First-principles data

We ran PBEsol on Zr2TaC3 in I4/mmm and found that its N(E) within ~0.2 eV of EF is 0.239 states/eV per atom.

When NiHfGe2 in Pmn21 (uniaxially strained by -1.2% along [001]) is calculated with PBE, the N(E) within ~0.2 eV of EF is 0.377 states/eV per atom.

We ran WC on FeCrSiGe in P21 and found that its N(E) within ~0.2 eV of EF is 0.880 states/eV per atom, its spin polarisation in the vicinity of the Fermi level is -10.25 % and its maximum local spin moment is 0.657 Bohr magnetons.

When ZrTa2NbN4 in Cmmm (at 3 GPa) is calculated with WC, the N(E) within ~0.2 eV of EF is 0.381 states/eV per atom.

When Ni2Pd3Co in Amm2 (+1% (001) biaxial strain) is calculated with PBEsol, the N(E) within ~0.2 eV of EF is 1.493 states/eV per atom, the spin polarisation in the vicinity of the Fermi level is -78.33 %, the maximum local spin moment is 2.001 Bohr magnetons, the E_strained − E_unstrained is 2.309 meV/atom and the half-trace of the in-plane stress tensor (compression negative) is 3.031 GPa.

When NbZr2HfN4 in R3m (+1.5% [0001] uniaxial strain, lateral dimensions fixed) is calculated with PBEsol, the N(E) within ~0.2 eV of EF is 0.372 states/eV per atom, the E_strained − E_unstrained is 3.371 meV/atom and the longitudinal stress in uniaxial tension (+) or compression (−) is 6.511 GPa.

When TaHfSr2O6 in C2/m is calculated with PBEsol, the N(E) within ~0.2 eV of EF is 0.212 states/eV per atom.

We ran PBEsol on Ti3ZrSi4 in Pm (-0.75% (001) biaxial strain) and found that its N(E) within ~0.2 eV of EF is 0.305 states/eV per atom, its E_strained − E_unstrained is 1.682 meV/atom and its half-trace of the in-plane stress tensor (compression negative) is -2.183 GPa.

We ran RPBE on Heusler Ru2MnSi in Fm-3m and found that its N(E) within ~0.2 eV of EF is 0.575 states/eV per atom, its mean carrier speed at the Fermi energy is 2.983 10⁵ m/s, its spin polarisation in the vicinity of the Fermi level is 95.81 % and its maximum local spin moment is 2.822 Bohr magnetons.

When Nd2NiO4 in I4/mmm (-2% biaxial strain in the (110) plane) is calculated with LAK (remark: doubtful: the cells may be in different spin or electronic states, so their differences needn't come from the stated change), the N(E) within ~0.2 eV of EF is 0.534 states/eV per atom and the spin polarisation in the vicinity of the Fermi level is 97.65 %.

We ran PBE on HfNbGe4 in F222 (-3% biaxial strain in the (001) plane) and found that its N(E) within ~0.2 eV of EF is 0.296 states/eV per atom, its E_strained − E_unstrained is 25.01 meV/atom and its half-trace of the in-plane stress tensor (compression negative) is -8.360 GPa.

When Cd3HgSe4 in R-3m is calculated with LDA, the N(E) within ~0.2 eV of EF is 0.418 states/eV per atom.

We ran vdW-DF-C09 on SnGeTe4 in P-3m1 (remark: doubtful) and found that its N(E) within ~0.2 eV of EF is 0.716 states/eV per atom.

When TaNb4P5 in Amm2 is calculated with r²SCAN, the N(E) within ~0.2 eV of EF is 0.190 states/eV per atom.

When Cr2PBi in P-6m2 is calculated with PW91, the N(E) within ~0.2 eV of EF is 0.542 states/eV per atom, the mean carrier speed at the Fermi energy is 3.544 10⁵ m/s, the spin polarisation in the vicinity of the Fermi level is 3.35 % and the maximum local spin moment is 2.772 Bohr magnetons.

When WZrC2 in P-6m2 (-1.2% (0001) biaxial strain) is calculated with r²SCAN, the N(E) within ~0.2 eV of EF is 0.586 states/eV per atom, the mean carrier speed at the Fermi energy is 3.137 10⁵ m/s, the E_strained − E_unstrained is 6.692 meV/atom and the half-trace of the in-plane stress tensor (compression negative) is -7.519 GPa.